Computed values

We ran r²SCAN on Y2MnNpO8 (C2/m) and found that its hole mass along the b-axis is 2.0 m_e and its m*<sub>h</sub>,∥c is 22 m_e. When Ge13 Rh4 Tm3 (Pm-3n) is calculated with r²SCAN, the Tm 5d PDOS at E<sub>F</sub> (states/eV/Tm atom) is 0.26, the Rh 4d PDOS at E<sub>F</sub> (states/eV/Rh atom) is 0.19, the Ge 4s PDOS at E<sub>F</sub> (states/eV/Ge atom) is 0.038 and the Ge 4p PDOS at E<sub>F</sub> (states/eV/Ge atom) is 0.24. We ran r²SCAN on NiZnGa2 (Cmcm) and found that its ⟨ε<sub>2</sub>^inter⟩ (800–2500 nm) is 31. When La4Sb2PS (P2/m) is calculated with r2SCAN+rVV10, the CIELAB lightness L* is 63, the a* value is -1, the yellowness (b*) is -4 and the CIE 1976 a,b chroma is 4.